First-principles data

At the mBEEF level, a neutral Mn interstitial in InMnVF6 (P312) (27-atom cell, from the pure elements) (remark: doubtful: it includes the strain energy of another functional's geometry) shows a ΔEf of 0.29 eV. At the PET-OMat-S (machine-learned potential) level, a neutral In-site vacancy (site 2 of 6) in In6Al2P5As3 (P1) (32-atom cell, from the pure elements) shows a ΔEf of 3.47 eV. At the DFT (r2SCAN) level, a neutral Al vacancy (site 3 of 3) in GaAlAs2 (Pm) (48-atom cell, from the pure elements) shows a ΔEf of 4.50 eV. According to hybrid DFT (HSE06), a neutral Au-site vacancy (site 5 of 5) in La2Au7Al3 (P2/m) (24-atom cell, from the pure elements) (remark: doubtful: it includes the strain energy of another functional's geometry) has a ΔEf of 1.22 eV. According to DFT (LDA), a neutral Al interstitial in In3Al4P4Sb3 (R3m) (42-atom cell, from the pure elements) (remark: doubtful: it includes the strain energy of another functional's geometry) has a ΔEf of 0.77 eV. According to hybrid DFT (HSE06), a neutral Al-on-Cu antisite in IrCuAl2 (Cmme) (32-atom cell, from the pure elements) (remark: doubtful: it includes the strain energy of another functional's geometry) has a ΔEf of 1.72 eV. At the r²SCAN+D4 level, a neutral Ag-site vacancy (next to 8 Ag and 4 Al) in Ag3Al (C2/c) (32-atom cell, Ag-rich) shows a ΔEf of 0.90 eV. According to DFT (r2SCAN), a neutral Cu-on-Zn antisite defect in Ti3CuZn2 (P4/mmm) (24-atom cell, from the pure elements) has a ΔEf of 0.46 eV.